{"formula": "cubic ZnNi3O4", "sg": "Pm-3m, No. 221", "case": "temperature: 300", "xc": "Boltzmann equation in r2SCAN+U", "mean width of the phonons, as a share of their frequency, at 300 K by the Boltzmann equation in r2SCAN+U [%]": 2.03, "share of the lattice thermal conductivity that is tunnelling between modes at 300 K by the Boltzmann equation in r2SCAN+U [%]": 1.56}
{"formula": "monoclinic Ag2HgSiTe4", "sg": "Pc, No. 7", "xc": "AMSET without the carriers' screening of phonons (r2SCAN's bands fitted to HSE06's, with spin-orbit coupling)", "share of polar phonons in the pure crystal's scattering of holes at 600 K [%]": 96, "ratio of the best axis's peak power factor with holes at 600 K by AMSET to the worst axis's at that doping": 1.3, "peak power factor with holes at 600 K by AMSET along the best axis [μW/(cm K²)]": 10.2, "conductivity with 10¹⁹ holes per cm³ at 600 K by AMSET [S/cm]": 30, "mobility with 10¹⁹ holes per cm³ at 600 K by AMSET [cm²/(V s)]": 19}